Simulation summary

| Compound | Space group | System | Functional | Remark | Result | expt. |
|---|---|---|---|---|---|---|
| Na3InP2O8 | #12 | He_{i} (q = 0) center, 42-atom cell, chemical potentials of the pure elements | LDA | doubtful: it includes the strain energy of another functional's geometry | defect formation energy 0.41 eV | - |
| SrZrCu10 | #47 | Pd_{Cu} center (site 2 of 5), sublattice concentration 1/20 | r²SCAN+SOC | - | density of states within about 0.4 eV of the Fermi level 0.509 states/eV per atom | - |
| VAu3 (0001) | #194 | 6.9 Å thick film | r2SCAN | not the ground state | work function 4.69 eV | - |
| Sc4Pd2AgIn | #166 | H_{i} (q = 0) center, periodic cell with 32 atoms | vdW-DF2 | - | density of states within about 0.4 eV of the Fermi level 0.887 states/eV per atom | - |
| RuCo4Ni3 | #25 | - | PET-OMat-S (machine-learned potential) | without LO-TO splitting | top optical phonon 264 cm-1 | - |
| Cu2CdSiS2Te2 | Fmm2 | (110) surface, 5.8 Å film | HSE06 | - | electron affinity 4.22 eV | - |
| KGeF2Cl | #11 | K_{i} (q = 0) center, 40-atom cell, chemical potentials of the pure elements | r2SCAN | - | defect formation energy -0.05 eV | - |
| Y3Sb2Te (10-10) | #164 | 11.2 Å thick film | BLYP | - | work function 3.09 eV | - |
| Zr4Al | #87 | - | vdW-DF3-opt1 | - | density of states within about 0.2 eV of the Fermi level 1.270 states/eV per atom | - |
| Pd2NiAu3Sn6 | #12 | - | r2SCAN | - | density of states within about 0.4 eV of the Fermi level 0.372 states/eV per atom | - |
| CdSb2O6 | #162 | Mo_{Sb} center, sublattice concentration 1/6 | vdW-DF | doubtful: it includes the strain energy of another functional's geometry | substitution energy -2.67 eV | - |
| SrMg3SnN4 | #8 | - | optPBE-vdW | - | theoretical band gap 1.03 eV | - |
| Pt4Cu3 | I4/mmm | - | MEAM (force field) | - | elastic constant C44 77.97 GPa; Poisson's ratio (Hill average) 0.365; longitudinal speed of sound in a polycrystal 4.030 km/s; transverse speed of sound in a polycrystal 1.856 km/s; elastic Debye temperature 259.9 K | - |
| RuPt2Au | R-3m | (11-20) surface, 4.1 Å film | PET-OMAD-S (machine-learned potential) | - | surface energy 2.18 J/m2 | - |
| zinc telluride | #181 | Hg_{Zn} center, 3.7% Hg-doped | M06-SX | doubtful: the k-mesh, or the interpolation on it, may be too coarse | theoretical widest gap near the Fermi level 1.362 eV; theoretical gap between filled and empty levels 1.362 eV | undoped ZnTe (sphalerite, F-43m): band gap = 2.25 eV (at Γ) |
| NbWV2O8 | Cm | - | PBEsol | - | density of states within about 0.4 eV of the Fermi level 0.456 states/eV per atom; spin polarisation near the Fermi level 67.01 %; largest spin moment on one atom 1.502 μB | - |
| Y4N2SSe2 | #12 | - | PBEsol | - | energy of formation -1.97 eV/atom | - |
| Heusler ZrAu2In | Fm-3m | neutral In vacancy, 32-atom cell | HSE06 | - | density of states within about 0.4 eV of the Fermi level 0.286 states/eV per atom | - |
| BaIr2RhGa4 | #166 | Co_{Ir} center, sublattice concentration 1/8 | r2SCAN | - | density of states within about 0.4 eV of the Fermi level 0.433 states/eV per atom | - |
| Y2CuGa (110) | #123 | 9.7 Å thick film | LDA | - | density of states within about 0.2 eV of the Fermi level 0.846 states/eV per atom | - |
| BaVNiP2 (100) | #119 | 3.9 Å thick film | r2SCAN | - | ionization energy 4.05 eV | - |
| ScZnIn2 | #63 | V_{Zn} (q = 0) center, 32-atom cell, chemical potentials of the pure elements | HSE06 | doubtful: it includes the strain energy of another functional's geometry | defect formation energy 0.76 eV | - |
| IrPt2Ni3Al6 | #99 | - | PBEsol | doubtful: a reported test of magnetic order or of stability may not show what is said of it | density of states within about 0.4 eV of the Fermi level 0.392 states/eV per atom | - |
| Bi2SSe2 (001) | #62 | 5.8 Å thick film | r²SCAN+rVV10 | - | electron affinity 4.46 eV | - |